Task: estimate the r2SCAN result for GeC5Si2 (space group #8).
Answer: computed smallest direct gap 2.045 eV

Measurements on bulk RbI (rocksalt, Fm-3m) find a band gap of 6.1 eV.
Q: What does HSE06 give for a (110) slab of B2 RbI (12.3-Å-thick slab)?
A: The computed smallest direct gap is 4.189 eV.

Task: estimate the PBE+D3(BJ) result for Li2Sr2CTe (space group #31).
Answer: computed smallest direct gap 0.635 eV

Task: estimate the HSE06 result for a (010) slab of ordered Sn0.5Ge0.5Te (space group #8) (6.4-Å-thick slab).
Answer: computed smallest direct gap 0.772 eV

Q: What does PBE give for a (110) slab of YSc2In2N5 (space group #12) (9.4-Å-thick slab)?
A: The computed smallest direct gap is 0.666 eV.

In the lab, bulk ZnSe (wurtzite, P63mc) shows a band gap of 2.8 eV (300 K, direct).
Q: What does HSE06@PBE give for a (10-10) slab of 2H-ZnSe (3.5-Å-thick slab)?
A: The computed smallest direct gap is 3.192 eV.

Experiment gives bulk ZnGeAs2 (chalcopyrite, I-42d) a band gap of 1.15 eV (at Γ).
Task: estimate the LDA result for a (110) slab of chalcopyrite ZnGeAs2 (space group #122) (7.9-Å-thick slab).
Answer: computed smallest direct gap 0.844 eV

When bulk Si (Fd-3m) is measured, the smallest direct gap is 3.4 eV (300 K).
Q: What does revTPSS give for the (10-10) surface of hexagonal diamond Si (space group P63/mmc) (13.3 Å film, hydrogen-capped)?
A: The computed smallest direct gap is 0.659 eV.

Task: estimate the PBE result for the (001) surface of CaSeO4 (space group I41/a) (11.6 Å film).
Answer: computed smallest direct gap 2.881 eV

Q: What does HSE06@PBE give for a (001) slab of CaI2 (space group #58) (4.5-Å-thick slab)?
A: The computed smallest direct gap is 5.194 eV.

Task: estimate the HSE06@PBE result for a sheet of GeO (space group #129) (1 ML).
Answer: computed smallest direct gap 3.382 eV

Q: What does HSE06 give for a (11-20) slab of CdIn4As4S (space group #160) (6.5-Å-thick slab)?
A: The computed smallest direct gap is 1.408 eV.